DFT results

Calculations on Mo2S2SeTe [P3m1] (+2% uniaxial strain along [0001], other dimensions held) with PET-MAD-S 1.6+D3(BJ) (machine-learned potential) yield a lowest optical phonon frequency at Γ (imaginary shown as negative) of 25.06 cm^-1. Calculations on CoAu2CuSn4 [P2/m] (under uniaxial strain of +0.75% in the [001] direction) with PBEsol yield a density of states N(E) averaged over approximately EF ± 0.2 eV of 0.517 states/eV per atom, an E(ε) − E(0) of 0.341 meV atom⁻¹ and a uniaxial normal stress (compression negative) of 0.688 GPa. With PBEsol+SOC, we obtain for Ti2SiGe [Pmmm] a density of states N(E) averaged over approximately EF ± 0.2 eV of 0.615 states/eV per atom and a mean Fermi velocity ⟨vF⟩ of 3.561 10⁵ m/s. Calculations on CdZnSeTe [P3m1] with PBE yield a lowest optical phonon frequency at Γ (imaginary shown as negative) of 29.12 cm^-1.